Computed values

Task: estimate the r2SCAN meta-GGA result for Pd substituting for Co in Sc2RuCo (space group P4/mmm) (1 in 8).
Answer: lattice constant a 3.169 Å, lattice constant c 6.287 Å, mean distance from the doped site to its 8 nearest neighbours 2.782 Å and change in volume per atom 1.128 %

Q: What does r2SCAN meta-GGA give for Ga_Ge (site 2 of 4) in SnGe2Se2Te (space group P3m1) (sublattice concentration 1/12)?
A: The lattice constant a is 4.084 Å, the lattice constant c is 22.14 Å, the mean distance from the doped site to its 6 nearest neighbours is 2.963 Å and the change in volume per atom is -0.013 %.

Task: estimate the r²SCAN+rVV10 result for galena (PbS).
Answer: lattice constant a 5.942 Å
Measurements on PbS (Fm-3m) find a = 5.95 Å (rock salt).

Task: estimate the r2SCAN meta-GGA result for CaIrGaSn (space group Cmc2_1).
Answer: lattice constant a 4.268 Å, lattice constant b 10.61 Å, lattice constant c 7.290 Å, density 8.463 g/cm³, mean distance to the nearest neighbour 2.723 Å and shortest distance between two atoms 2.608 Å

Q: What does r2SCAN meta-GGA give for HfZr2NbN4 (space group I-4m2)?
A: The lattice constant a is 4.525 Å and the lattice constant c is 9.050 Å.

Task: estimate the r2SCAN meta-GGA result for Ba_Sr in SrTiVO5 (space group C2/c) (sublattice concentration 1/4) (remark: doubtful: the cells may differ in a second way, such as a distortion that only some of them made, so their differences needn't come from the stated change).
Answer: lattice constant a 6.847 Å, lattice constant b 9.284 Å, mean distance from the doped site to its 7 nearest neighbours 2.699 Å and change in volume per atom 2.449 %

Task: estimate the r2SCAN meta-GGA result for Ge2Si9C (space group Cm).
Answer: lattice constant a 6.492 Å, lattice constant b 11.24 Å and lattice constant c 6.490 Å

Q: What does r2SCAN meta-GGA give for D023 MgAg3?
A: The lattice constant a is 4.140 Å, the lattice constant c is 16.27 Å, the density is 8.287 g/cm³, the mean distance to the nearest neighbour is 2.887 Å and the shortest distance between two atoms is 2.886 Å.

Q: What does r2SCAN meta-GGA give for Ir2Zn2B (space group P4/mbm)?
A: The lattice constant a is 5.677 Å and the lattice constant c is 4.131 Å.

Task: estimate the r2SCAN meta-GGA result for Fe2Ni7 (space group P-31m).
Answer: lattice constant a 4.309 Å and lattice constant c 6.053 Å

Q: What does r2SCAN meta-GGA give for Zr_Ta (6-fold site) in Ta3ZnC2 (space group P6_3/mmc) (sublattice concentration 1/24)?
A: The lattice constant a is 3.150 Å, the lattice constant c is 18.58 Å, the mean distance from the doped site to its 6 nearest neighbours is 2.303 Å and the change in volume per atom is 0.616 %.

Q: What does r2SCAN meta-GGA give for Ge_Sn in zeta-Cu10Sn3 (space group P6_3/m) (sublattice concentration 1/6)?
A: The lattice constant a is 7.256 Å, the lattice constant c is 7.808 Å, the mean distance from the doped site to its 13 nearest neighbours is 2.711 Å and the change in volume per atom is -1.528 %.

Q: What does DFT (PBEsol) give for Li_Sn (next to 6 Te) in Sn6SSeTe4 (space group P-3m1) (sublattice concentration 1/18)?
A: The lattice constant a is 4.314 Å, the mean distance from the doped site to its 6 nearest neighbours is 3.034 Å and the change in volume per atom is -1.433 %.

Task: estimate the r2SCAN meta-GGA result for Li_Pd in YPdZnGe2 (space group I-4m2) (sublattice concentration 1/5).
Answer: lattice constant a 4.092 Å, lattice constant c 10.74 Å, mean distance from the doped site to its 4 nearest neighbours 2.493 Å and change in volume per atom 0.040 %

Task: estimate the r2SCAN meta-GGA result for Cd_Al (12-fold site) in CoAg2Al2 (space group I4mm) (sublattice concentration 1/10).
Answer: lattice constant a 3.011 Å, lattice constant c 16.58 Å, mean distance from the doped site to its 12 nearest neighbours 2.897 Å and change in volume per atom 1.386 %

Task: estimate the DFT (PBEsol) result for La6SnO12 (space group R-3).
Answer: lattice constant a 10.35 Å and lattice constant c 9.796 Å